First-principles data

Q: What does PBEsol on r2SCAN+rVV10 geometries give for an unsupported (110) nanosheet comprising 8 cationic layers of orthorhombic Pca21-ZrO<sub>2</sub> (polar axis c, with 1 H2O taken up on each face per 37 Å² cell) (remark: not checked against measurements; sensitive to the arrangement of H)?
A: The size of the vacuum-level shift from one face to the other is 0.01 eV.

Task: estimate the r2SCAN+rVV10 result for a free-standing HfO<sub>2</sub> slab (parent phase: monoclinic P21/c, orientation: (100), cation layers: 6) (with 1 × (O replaced by NH) on each face per 27 Å² cell) (remark: not checked against measurements; sensitive to the arrangement of H).
Answer: size of the vacuum-level shift from one face to the other 0.00 eV and ionisation energy change ΔIE from the bare film (bulk band-edge reference, two-face average) -1.59 eV